Li$_2$F (space group P-3m1) by PET-OMat-S (machine-learned potential) (remark: without LO-TO splitting) => top zone-centre optical mode 493 cm⁻¹
HfSSe (space group P2/m), -1% uniaxial strain along [001] by PBE+D3(BJ) => mean atomic volume 22.8 Å3/atom
Mg$_2$ZnO$_3$ (space group P-3m1), [0001] axis strained uniaxially by -0.5% by DFT-PBEsol => lattice constant a 3.000 angstrom, unit-cell edge length c 7.272 angstrom, density 4.747 g/cm³, ⟨d$_{NN}$⟩ 2.104 angstrom, minimum first-shell coordination distance d$_{min}$ of O 2.095 angstrom, longest O–X distance (X = first-shell neighbor) 2.136 angstrom
CdZnSe$_2$ (space group P3m1) by SCAN => hole effective mass m$_h$* harmonically averaged over directions 0.282 m_0